Calculated properties

1. B2Te5 (I4/m), (100) surface, 3.8 Å film: PBEsol (remark: doubtful: the cell's symmetry or starting geometry may have kept it from a lower structure) work function 5.13 eV
2. LaNi$_{2}$P$_{2}$ (I4/mmm), (100) surface plane, film thickness 6.0 Å: LDA work function 4.10 eV
3. NaBi, (110) film, ~12 Å thick ({100} of the parent cubic lattice), outermost Na replaced by Li: PBEsol work function 4.10 eV
4. fluorite-type ScH$_{2}$ (Fm$\bar{3}$m), (110) surface plane, film thickness 5.0 Å: PBEsol work function 2.32 eV
5. WRuO$_{4}$ (Cmmm), (010) surface plane, film thickness 3.4 Å: PBEsol work function 5.81 eV
6. MoSi$_{2}$C$_{3}$ (Imm2), (010) surface plane, film thickness 9.7 Å: LDA work function 5.50 eV
7. Hf$_{2}$S$_{2}$SeTe (Pm), sheet, 2 layers thick: LDA (remark: doubtful) work function 5.22 eV
8. W2MoSi6 (I4/mmm), (110) surface, 6.8 Å film: PBEsol work function 4.36 eV
9. Ta$_{2}$Mo (Fmmm), (001) surface plane, film thickness 6.8 Å: PW91 work function 4.72 eV
10. ScSbSeTe$_{2}$ (R3m), sheet, 3 layers thick: PBE+D3(BJ) (remark: doubtful) work function 3.24 eV
11. SrPdCdGa$_{2}$ (P4/nmm), (100) surface plane, film thickness 6.6 Å: PBEsol work function 3.62 eV
12. IrNiGeSi (Pmm2), (110) surface plane, film thickness 4.5 Å: LDA work function 5.19 eV
13. Ni2GeNb (Pmmn), (100) surface, 4.0 Å film: PBE work function 4.53 eV
14. BaSi, (100) film, about 8 Å thick, with Sr for the outermost Ba: PBE work function 3.37 eV
15. rhombohedral V$_{2}$O$_{3}$, (0001) surface plane, film thickness 9.5 Å: PBEsol work function 3.31 eV; vs experimental value: V2O3 (R-3c): work function = 4.9 eV (photoemission spectroscopy)
16. FeCoNi (Imm2), (010) surface, 7.0 Å film: PBE work function 4.63 eV
17. bcc Fe, (001) surface plane, film thickness 15.6 Å: PBE work function 3.90 eV; vs experimental value: work function = 4.68 eV (bcc, single crystal, (001) face)
18. PdSe (P63/mmc), (11-20) surface, 7.6 Å film: AM05 work function 5.19 eV
19. NiCu$_{4}$ (R$\bar{3}$m), (10$\bar{1}$1) surface plane, film thickness 6.5 Å: PBEsol work function 4.68 eV
20. Co2HfSi2 (I4/mmm), (100) surface, 7.4 Å film: PBEsol work function 4.66 eV
21. MoNi (P4/mmm), (101) surface plane, film thickness 8.6 Å: PBEsol work function 4.94 eV
22. ZrTaC$_{2}$ (P4/mmm), (110) surface plane, film thickness 6.9 Å: LDA work function 3.67 eV
23. InGa$_{2}$B$_{2}$P$_{5}$ (I$\bar{4}$m2), (100) surface plane, film thickness 5.4 Å: LAK work function 5.01 eV
24. fcc Ni, (111) surface plane, film thickness 9.9 Å: PBE work function 5.00 eV; vs experimental value: work function = 5.2 eV ((111) face)
25. Na$_{3}$Bi, (110) film, thickness ≈ 13 Å, Au substituted for the outermost Na: HSE06 (remark: doubtful) work function 3.91 eV
26. Y$_{2}$AlSi$_{2}$ (Immm), (100) surface plane, film thickness 6.1 Å: PBE work function 3.63 eV
27. Nb$_{2}$CO (R$\bar{3}$m), (10$\bar{1}$0) surface plane, film thickness 3.7 Å: PBE work function 3.78 eV
28. cubic SiP$_{2}$, (001) surface plane, film thickness 11.4 Å: PBEsol work function 5.03 eV
29. Ta$_{2}$PdSe$_{6}$ (C2/m), sheet, 1L: LDA work function 5.42 eV
30. Pt, (001) film, ca. 10 Å thick: PBE work function 5.68 eV
31. TiSnS$_{4}$ (P2/m), sheet, 3 layers thick: PBE+D3(BJ) work function 6.32 eV
32. NbP$_{2}$ (C2/m), (100) surface plane, film thickness 3.9 Å: rev-vdW-DF2 work function 4.42 eV